Calculated properties

Li4NbCu3O8 (space group #12), biaxially strained by +4.5% in the (001) plane
functional: PBEsol
calculated electronic band gap: 0.0 eV

Ti3ReS8 (space group #25), cell parameters taken from Mo3ReS8
functional: PBE+D3(BJ)
⟨dNN⟩: 2.378 Å
average of the 6 shortest interatomic distances from the Ti site: 2.389 Å

NaNbOH3 (space group #2)
functional: r²SCAN
remark: doubtful: it includes the strain energy of another functional's geometry
formation energy from the elements: -0.7 eV per atom

VReSe2S2, sheet, -1% uniaxial strain in its plane, at right angles to a shortest lattice vector
functional: PW91
remark: doubtful
CBM depth below vacuum: 4.2 eV